Computed values

formula	system	functional	nuclear quadrupole coupling constant (NQCC) of gallium-69 [MHz]	N↑ − N↓ in the atom's Voronoi cell [electrons]
alpha-GaN	defect pair of substitutional indium on the gallium site and a vacant gallium site, charge 0, spin 3/2, about Cs symmetry, nucleus: Ga with 4 N at 1.92 to 1.95 Å, 5.2 Å from the atom with the most spin, mean of 2 alike	PBEsol on HSE06 geometries	10.3	-0.002